Simulation summary

PET-OMAD-S (machine-learned potential) gives Ti2Ru3RhAl2 [P4/mmm] (+1% biaxial strain in the (001) plane) an energy difference ΔE with respect to the unstrained lattice of 3.341 meV per atom and a ⟨σ_∥⟩ (tension positive) of 3.874 GPa. DFT-PBE gives InGa2AlO6 [Cm] (+1.5% biaxial strain in the (001) plane, other dimensions held) an energy difference ΔE with respect to the unstrained lattice of 5.079 meV per atom and a ⟨σ_∥⟩ (tension positive) of 4.924 GPa. DFT-PBEsol gives GaAlP2 [P-4m2] (-1.5% uniaxial strain along [100]) an energy difference ΔE with respect to the unstrained lattice of 2.026 meV per atom and a stress along the uniaxial loading direction (positive for tension) of -2.047 GPa. DFT-PBEsol gives wurtzite AlSb [P63mc] (+2.4% biaxial strain in the (11-20) plane, other dimensions held) an energy difference ΔE with respect to the unstrained lattice of 12.87 meV per atom and a ⟨σ_∥⟩ (tension positive) of 2.805 GPa. GFN1-xTB (tight binding) predicts that ordered Ga0.5Al0.5As [Cm, monoclinic] (-0.75% uniaxial strain parallel to [100]) has an energy difference ΔE with respect to the unstrained lattice of 0.386 meV per atom and a stress along the uniaxial loading direction (positive for tension) of -0.714 GPa. GFN1-xTB (tight binding) gives Ge2Si [P3m1, trigonal] (+3% (0001) biaxial strain) an energy difference ΔE with respect to the unstrained lattice of 18.25 meV per atom and a ⟨σ_∥⟩ (tension positive) of 3.886 GPa. DFT-PBEsol gives YRh3C [Pm-3m, cubic] (+1.5% uniaxial strain parallel to [111]) an energy difference ΔE with respect to the unstrained lattice of 2.199 meV per atom and a stress along the uniaxial loading direction (positive for tension) of 3.433 GPa. PET-MAD-S 1.6+D3(BJ) (machine-learned potential) gives Na2CaOF2 [P4/mmm, tetragonal] (+1% uniaxial strain parallel to [001]) an energy difference ΔE with respect to the unstrained lattice of 0.809 meV per atom and a stress along the uniaxial loading direction (positive for tension) of 1.593 GPa. DFT-r2SCAN gives W3Ge2Si4 [Fmm2, orthorhombic] (-0.8% (010) biaxial strain) an energy difference ΔE with respect to the unstrained lattice of 3.258 meV per atom and a ⟨σ_∥⟩ (tension positive) of -4.700 GPa. PET-OMat-S (machine-learned potential) predicts that NbW2MoSi8 [Cmmm] (+1.5% biaxial strain in the (100) plane) has an energy difference ΔE with respect to the unstrained lattice of 9.779 meV per atom and a ⟨σ_∥⟩ (tension positive) of 7.181 GPa. DFT-PBEsol predicts that Ag4VO4 [I-4] (-0.5% biaxial strain in the (100) plane) has an energy difference ΔE with respect to the unstrained lattice of 0.286 meV per atom and a ⟨σ_∥⟩ (tension positive) of -0.472 GPa. DFT-PBEsol gives Ag3Cu3Sn2 [Pm] (+3% biaxial strain in the (001) plane) (remark: doubtful) an energy difference ΔE with respect to the unstrained lattice of 13.75 meV per atom. PET-OMat-S (machine-learned potential) gives PtInAl [F-43m, cubic] (+3.6% biaxial (001) strain at constant perpendicular cell length) an energy difference ΔE with respect to the unstrained lattice of 33.63 meV per atom and a ⟨σ_∥⟩ (tension positive) of 6.819 GPa. MACE-MPA-0+D3(BJ) (machine-learned potential) predicts that ordered W0.5Mo0.5S1.5Se0.5 [P3m1, trigonal] (+1% biaxial (0001) strain at constant perpendicular cell length) has an energy difference ΔE with respect to the unstrained lattice of 3.411 meV per atom and a ⟨σ_∥⟩ (tension positive) of 2.890 GPa. MACE-MPA-0 (machine-learned potential) predicts that Hf3Zr2CN4 [Immm, orthorhombic] (+3.6% (001) biaxial strain) has an energy difference ΔE with respect to the unstrained lattice of 46.95 meV per atom and a ⟨σ_∥⟩ (tension positive) of 16.37 GPa. PET-OMat-S+D3(BJ) (machine-learned potential) gives Sr2PdO3 [Immm] (-1% uniaxial strain along [001]) an energy difference ΔE with respect to the unstrained lattice of 1.102 meV per atom and a stress along the uniaxial loading direction (positive for tension) of -2.387 GPa. DFT-PBEsol gives SiO2 [C2221] (+2% biaxial strain in the (001) plane) an energy difference ΔE with respect to the unstrained lattice of 2.415 meV per atom and a ⟨σ_∥⟩ (tension positive) of 1.360 GPa. MACE-MPA-0 (machine-learned potential) predicts that PdPt3Ge2Si2 [Pm, monoclinic] (+2.4% (001) biaxial strain) has an energy difference ΔE with respect to the unstrained lattice of 10.14 meV per atom and a ⟨σ_∥⟩ (tension positive) of 4.027 GPa. MACE-MPA-0 (machine-learned potential) gives MnZnO2 [P3m1] (+1.6% uniaxial strain along [1-100], other dimensions held) (remark: not the ground state) an energy difference ΔE with respect to the unstrained lattice of 1.581 meV per atom and a stress along the uniaxial loading direction (positive for tension) of 2.361 GPa. DFT-PBEsol gives Ba3RhNbO7 [I4mm, tetragonal] (+2.4% (100) biaxial strain) an energy difference ΔE with respect to the unstrained lattice of 11.14 meV per atom and a ⟨σ_∥⟩ (tension positive) of 5.040 GPa. PET-OMAD-S (machine-learned potential) predicts that Ti2NbW3Al10 [P4mm, tetragonal] (-1.5% (110) biaxial strain) has an energy difference ΔE with respect to the unstrained lattice of 7.199 meV per atom and a ⟨σ_∥⟩ (tension positive) of -5.168 GPa. DFT-PBEsol predicts that InGaAlP3 [P3m1] (+3% biaxial strain in the (0001) plane, other dimensions held) has an energy difference ΔE with respect to the unstrained lattice of 21.44 meV per atom and a ⟨σ_∥⟩ (tension positive) of 4.968 GPa. DFT-PBEsol gives In2SiGeO7 [Cm, monoclinic] (-0.8% uniaxial strain parallel to [001]) an energy difference ΔE with respect to the unstrained lattice of 0.365 meV per atom and a stress along the uniaxial loading direction (positive for tension) of -1.051 GPa. CHGNet 0.3.0 (machine-learned potential) gives Mg3SSeTe [P3m1] (+1% uniaxial strain along [11-20]) an energy difference ΔE with respect to the unstrained lattice of 0.173 meV per atom and a stress along the uniaxial loading direction (positive for tension) of 0.194 GPa. DFT-PBEsol predicts that anatase (TiO2) (+3% biaxial (001) strain at constant perpendicular cell length) has an energy difference ΔE with respect to the unstrained lattice of 28.39 meV per atom and a ⟨σ_∥⟩ (tension positive) of 12.74 GPa. PET-OMAD-S (machine-learned potential) predicts that ordered Co2Hf0.5Zr0.5Si2 [C2/m, monoclinic] (+1.5% biaxial (100) strain at constant perpendicular cell length) has an energy difference ΔE with respect to the unstrained lattice of 7.568 meV per atom and a ⟨σ_∥⟩ (tension positive) of 5.957 GPa. MACE-MPA-0 (machine-learned potential) predicts that ordered AlP0.25As0.5Sb0.25 [R3m, rhombohedral] (-0.5% uniaxial strain parallel to [0001]) has an energy difference ΔE with respect to the unstrained lattice of 0.207 meV per atom and a stress along the uniaxial loading direction (positive for tension) of -0.556 GPa. DFT (LDA) predicts that Cd5HgS2Se4 [P3m1] (+2.4% biaxial strain in the (0001) plane) has an energy difference ΔE with respect to the unstrained lattice of 8.575 meV per atom and a ⟨σ_∥⟩ (tension positive) of 2.140 GPa. SevenNet-l3i5 (machine-learned potential) gives MnFe2Ni9 [P4/mmm, tetragonal] (+3% (110) biaxial strain) an energy difference ΔE with respect to the unstrained lattice of 20.43 meV per atom and a ⟨σ_∥⟩ (tension positive) of 9.686 GPa. DFT-PBE predicts that BaSrIn2O5 [Cc, monoclinic] (+0.5% uniaxial strain parallel to [100]) has an energy difference ΔE with respect to the unstrained lattice of 0.112 meV per atom and a stress along the uniaxial loading direction (positive for tension) of 0.418 GPa. DFT (LDA) predicts that Bi6Te5Se [P3m1] (-3% biaxial strain in the (0001) plane, other dimensions held) (remark: doubtful: it includes the strain energy of another functional's geometry) has an energy difference ΔE with respect to the unstrained lattice of 8.280 meV per atom. DFT-PBEsol predicts that Sc2GaAlO6 [P-6m2] (-1.5% biaxial strain in the (10-10) plane) has an energy difference ΔE with respect to the unstrained lattice of 5.033 meV per atom and a ⟨σ_∥⟩ (tension positive) of -4.828 GPa.